At the r2SCAN+U level, Cs3VF8 in P6_3mc shows a magnetic moment of 0.0 μB per atom.

According to phonons alone in r2SCAN, at 300 K, Sr2MgAl7 in P-4m2 has a mean free path of electrons at 300 K in r2SCAN, with any correction for spin-orbit coupling of 18.7 nm and a phonon-limited resistivity at 300 K of 16.88 μΩ cm.

According to DD-r2SCANH with spin-orbit coupling, PbAl4O7 in Pmn2_1 has a computed band gap of 6.4 eV.

According to Boltzmann equation in PET-MAD, on a structure that the potential relaxed and DFT didn't, Zn2SiO4-III (temperature: 300) has a mean lattice thermal conductivity at 300 K by the Boltzmann equation in a learned potential of 10.57 W/(m K), a lattice thermal conductivity in its best direction at 300 K by the Boltzmann equation in a learned potential of 11.99 W/(m K), a lattice thermal conductivity in its worst direction at 300 K by the Boltzmann equation in a learned potential of 8.47 W/(m K), a ratio of the best direction's lattice thermal conductivity to the worst's at 300 K by the Boltzmann equation in a learned potential of 1.42, a mean lattice thermal conductivity with one isotope of each element at 300 K by the Boltzmann equation in a learned potential of 10.81 W/(m K) and a mean width of the phonons, as a share of their frequency, at 300 K by the Boltzmann equation in a learned potential of 1.31 %.